Calculated properties

## rutile GeO2 (space group P4_2/mnm, #136), Sb_Ge–Al_Ge pair, charge 0, atom: O with 1 Ge at 1.89 Å, 1 Al at 1.90 Å and 1 Sb at 1.93 Å, 1.9 Å from the defect
HSE06 ΔSCF on r2SCAN geometries results
remark: such values missed their lab check
ΔE_B(O 1s) relative to the perfect crystal: -0.01 eV

## reactant complex of the gas-phase protolysis Ir(acac)(cod) + HCOOH → Ir(HCOO)(cod) + Hacac, singlet; Hacac: acetylacetone (enol), acac: acetylacetonate, cod: 1,5-cyclooctadiene
ωB97X-D3(BJ) results
distance between the Ir and O atoms whose bond is broken in the reaction: 2.06 Å
iridium-oxygen bond order from Mayer analysis for the bond that the reaction breaks: 0.78
distance between the H and O atoms whose bond is broken in the reaction: 1.00 Å
hydrogen-oxygen bond order from Mayer analysis for the bond that the reaction breaks: 0.90
Ir–O distance (bond formed in the reaction): 4.09 Å
Mayer bond order for the iridium–oxygen bond established in the course of the reaction: 0.00

## V2N (space group P-31m), interstitial B, another low site, B next to 6 V and 2 N, 1.96 Å from the nearest ideal V site
r2SCAN meta-GGA results
remark: rough, from a coarse k-mesh
Ω_rel: 6.1 Å³

## zinc-blende InP (space group F-43m), C on P's site next to a vacancy of P, charge +1, spin 1/2, about Cs symmetry, nucleus: In with 4 P at 2.55 to 2.60 Å, 8.4 Å from the atom with the most spin, mean of 2 alike
r2SCAN on HSE06 geometries results
remark: this charge is never the stable one
∫(ρ↑ − ρ↓) dV over the atom's Voronoi cell: 0.004 electrons

## N replacing O near the interface of an amorphous HfO2 layer on amorphous SiO2, 1.3 Å into the amorphous HfO2 from interface 1, at a site bonded to 3 Hf, Fermi level at the VBM of amorphous HfO2, against N2 molecules and O2 molecules
r2SCAN meta-GGA results
remark: one site in one model; includes a wider rearrangement of the stack; not checked against measurements
E_form(q = +2): 2.47 eV

## otherwise clean GaSb(110) surface, reaction Al(CH3)2* → AlCH3* + CH3* (decomposition of an adsorbed fragment; the group's CH3 moves to a surface Ga atom that is bonded to its site, and its Al atom bonds to a surface Ga atom that is bonded to its site) at two bonded surface atoms (Ga-CH3 and Sb-Al(CH3)2), 1.58 nm² cell
rev-vdW-DF2//r2SCAN+rVV10 results
remark: r2SCAN+rVV10 missed its lab check on barriers; the surface rearranged as it relaxed
forward barrier from the beginning of the reaction path: 0.64 eV
reverse barrier: 0.11 eV

## reaction Pt(CH2CHCH2)2* → Pt(CH2CHCH2)(CH2CHCH)* + H* on Si-terminated PtSi(011) (axes b < a < c) precovered with 3.8 CH2CHCH2 per nm², 1.58 nm² cell
RPBE//rev-vdW-DF2 results
remark: the layer rearranges into a higher form than its reference, and a lower one may exist
intrinsic activation energy of the surface step, from the adsorbed reactant: 1.83 eV
transition-state energy relative to that on the clean surface, both referenced to the gas phase: 2.74 eV

## hydroxylated wz-ZnO(0001) with 5.6 OH per nm² in bridging positions, band of the O-H stretch of OH bonded to three Zn (3 modes per cell) at the reacting site before the step O-H* + HfCl4 → O-HfCl3* + HCl, 1.1 nm² cell
rev-vdW-DF2 results
remark: the slab has an unscreened polarization field
bond length averaged over the stretching bonds: 0.972 Å

## a-In–Ga–Zn–O with cation ratio In:Ga:Zn = 3:2:1, O atom (bonded to 2 Ga and 1 Zn at 1.81 to 2.02 Å), defect-free, quenched sample 4
LAK on r2SCAN geometries results
remark: such values missed their lab check; a learned potential made the glass
¹⁷O quadrupolar coupling constant C_Q: 5.12 MHz

## baddeleyite-type HfO2, H_i–Nb_Hf pair, charge 0, atom: O with 1 Nb at 1.96 Å and 2 Hf at 2.09 to 2.18 Å, 2.0 Å from the defect
r2SCAN ΔSCF results
remark: such values missed their lab check
O 1s core-level shift relative to the same site in the perfect crystal: 0.28 eV
O 1s core-level binding energy shift relative to the average over O sites in the perfect crystal: 0.03 eV
initial-state contribution to the O 1s core-level shift relative to the same site in the perfect crystal: 0.51 eV
final-state contribution to the O 1s core-level shift relative to the same site in the perfect crystal: -0.23 eV

## B1 MgO, point defect Ag_Mg, charge +1, spin 1, about Oh symmetry, nucleus: Ag with 6 O at 2.15 Å, part of the defect and with the most spin
DD-PBE0 on HSE06 geometries results
remark: transition-metal guests' couplings missed their lab check; the orbital term is left out, and may be large
anisotropic ¹⁰⁷Ag hyperfine constant b (A_∥ = a + 2b): 0.00 MHz

## a-In–Ga–Zn–O with cation ratio In:Ga:Zn = 4:1:1, O atom (bonded to 3 In; 2.84 Å from the defect) at an O vacancy (charge 0; the missing O was bonded to 4 In; nearest metals In at 1.6 Å, In at 1.9 Å, In at 2.0 Å, In at 2.7 Å and In at 3.6 Å)
r2SCAN meta-GGA results
remark: such values missed their lab check; a learned potential made the glass
¹⁷O quadrupolar coupling constant C_Q: 4.27 MHz
electric field gradient asymmetry parameter: 0.22

## otherwise uncovered Si0.5Ge0.5(001)-2×1, commensurate with the silicon lattice at −2.0% strain, reaction SiCl3* → SiCl2* + Cl* (decomposition of an adsorbed fragment; the group's Cl moves to a surface Si atom that is two bonds from its site, and its Si atom bonds to a surface Ge atom that is two bonds from its site) at the two atoms of one dimer (Si-SiCl3 and Si-Cl), 2.36 nm² cell
rev-vdW-DF2//r2SCAN+rVV10 results
remark: not checked against measurements; one random arrangement of the alloy
ΔE_r to the product at the lowest-energy site found: -0.42 eV

## wurtzite GaN, Li_Ga–F_N pair, charge +1, spin 1/2, about Cs symmetry, nucleus: F with 1 Li at 2.07 Å and 3 Ga at 2.13 to 2.26 Å, part of the defect, 3.42 Å from the atom with the most spin
r2SCAN on HSE06 geometries results
remark: in a test radical the isotropic part was over 25% off the all-electron value
Fermi contact hyperfine constant for ¹⁹F: -3.72 MHz
axial component b of the fluorine-19 hyperfine interaction (A∥ = a_iso + 2b): 3.46 MHz

## amorphous InGaZnO4 of low density (5.24 g/cm³), O atom (bonded to 2 Ga and 1 Zn; 2.79 Å from the defect) at an O vacancy with one H 2.5 Å away (charge -1; as H on metal; the missing O was bonded to 1 In and 2 Zn; the metals nearest to the vacant site are Zn at 1.2 Å, In at 1.9 Å, Zn at 2.8 Å, Ga at 3.1 Å and Ga at 3.4 Å)
LAK on r2SCAN geometries results
remark: such values missed their lab check; a learned potential made the glass; metals trap two of the electrons, and in HSE06 such forms are almost never as stable as charge +1; the sign means little, as η is near 1
¹⁷O quadrupolar coupling constant C_Q: 3.46 MHz

## corundum (Al2O3), V_O–N_O pair, charge 0, C1 symmetry
PBEsol at r2SCAN's lattice results
average N–Al bond length over 4 bonds to the defect N: 1.865 Å